Cu2AlGaSe4 (space group I-4) by r2SCAN → lowest photon energy hν with α ≥ 10 μm⁻¹ 2.093 eV, R(589 nm) 31.38 %, n(589 nm) 3.472, extinction coefficient at 589 nm 0.491, n(193 nm) 2.539, extinction coefficient at 193 nm 1.794
AgAlO8S2 (space group C2/m) by r2SCAN → lowest photon energy hν with α ≥ 10 μm⁻¹ 7.047 eV, R(589 nm) 6.197 %, n(589 nm) 1.663, extinction coefficient at 589 nm 0.000, n(193 nm) 1.904, extinction coefficient at 193 nm 0.018
Ag2Rb2Se4Zr (space group C222), at 2 GPa by HSEsol → lowest photon energy hν with α ≥ 10 μm⁻¹ 3.341 eV, R(589 nm) 18.22 %, n(589 nm) 2.489, extinction coefficient at 589 nm 0.000, n(193 nm) 1.968, extinction coefficient at 193 nm 1.138
SiC2N4 (space group Pn-3m) by TASK → lowest photon energy hν with α ≥ 10 μm⁻¹ 5.670 eV, R(589 nm) 5.257 %, n(589 nm) 1.595, extinction coefficient at 589 nm 0.000, n(193 nm) 1.921, extinction coefficient at 193 nm 1.513
Ga4P3Sb (space group I-42m) by HSE06 → lowest photon energy hν with α ≥ 10 μm⁻¹ 2.863 eV, n(193 nm) 1.740, extinction coefficient at 193 nm 2.879
Cu2GeS4Sr (space group I-42m), at the lattice parameters of CaCu2GeS4 by PBEsol → lowest photon energy hν with α ≥ 10 μm⁻¹ 2.042 eV, R(589 nm) 34.70 %, n(589 nm) 3.748, extinction coefficient at 589 nm 0.643, n(193 nm) 2.369, extinction coefficient at 193 nm 1.621
S5SeTiZr2 (space group Cm), (001) biaxial strain, ε = -1.5% by rev-vdW-DF2 → lowest photon energy hν with α ≥ 10 μm⁻¹ 1.147 eV, R(589 nm) 43.43 %, n(589 nm) 3.394, extinction coefficient at 589 nm 2.166, n(193 nm) 1.642, extinction coefficient at 193 nm 1.992
zinc-blende magnesium telluride, uniaxial strain ε = -4.5% along [111] by PBEsol → lowest photon energy hν with α ≥ 10 μm⁻¹ 3.426 eV, R(589 nm) 21.84 %, n(589 nm) 2.755, extinction coefficient at 589 nm 0.007, n(193 nm) 1.468, extinction coefficient at 193 nm 2.478
HfS2 (space group P63/mmc), on the lattice of TiS2 by MS-PBEl → lowest photon energy hν with α ≥ 10 μm⁻¹ 1.324 eV, R(589 nm) 29.62 %, n(589 nm) 2.222, extinction coefficient at 589 nm 1.499, n(193 nm) 2.699, extinction coefficient at 193 nm 1.621 [measured: unstrained HfS2 (P-3m1): refractive index = 2.49]
Cd5Hg3S8 (space group P3m1), P3m1-ordered, unlike-pair fraction 12% by PBEsol → lowest photon energy hν with α ≥ 10 μm⁻¹ 2.150 eV, R(589 nm) 23.60 %, n(589 nm) 2.807, extinction coefficient at 589 nm 0.451, n(193 nm) 2.523, extinction coefficient at 193 nm 1.940
FRb3S (space group Pm-3m) by PBEsol → lowest photon energy hν with α ≥ 10 μm⁻¹ 3.310 eV, R(589 nm) 13.93 %, n(589 nm) 2.189, extinction coefficient at 589 nm 0.062, n(193 nm) 1.273, extinction coefficient at 193 nm 0.623
Mg6STe5 (space group P3m1) by HSE06 → lowest photon energy hν with α ≥ 10 μm⁻¹ 4.335 eV, R(589 nm) 16.14 %, n(589 nm) 2.343, extinction coefficient at 589 nm 0.000, n(193 nm) 2.175, extinction coefficient at 193 nm 2.160
silicon(IV) chloride (SiCl4) (space group I-43m) by r2SCAN+rVV10 → lowest photon energy hν with α ≥ 10 μm⁻¹ 6.937 eV, R(589 nm) 5.964 %, n(589 nm) 1.646, extinction coefficient at 589 nm 0.000, n(193 nm) 2.002, extinction coefficient at 193 nm 0.000
ZnTe (space group P42/mnm) by r2SCAN+D3(BJ) → lowest photon energy hν with α ≥ 10 μm⁻¹ 2.983 eV, R(589 nm) 27.18 %, n(589 nm) 3.177, extinction coefficient at 589 nm 0.052, n(193 nm) 1.619, extinction coefficient at 193 nm 2.498 [measured: ZnTe (zincblende, F-43m): refractive index = 3.06 (single crystal, at 589 nm, 298 K)]
AlPo2Tl (space group I4/mcm), ε_biax = +4.5% in the (001) plane, all other strains zero by r2SCAN → lowest photon energy hν with α ≥ 10 μm⁻¹ 1.733 eV, R(589 nm) 36.61 %, n(589 nm) 3.925, extinction coefficient at 589 nm 0.715, n(193 nm) 1.174, extinction coefficient at 193 nm 2.143
indium(II) oxide (InO) (space group P41212) by PBEsol → lowest photon energy hν with α ≥ 10 μm⁻¹ 2.659 eV, R(589 nm) 18.66 %, n(589 nm) 2.521, extinction coefficient at 589 nm 0.000, n(193 nm) 1.264, extinction coefficient at 193 nm 1.246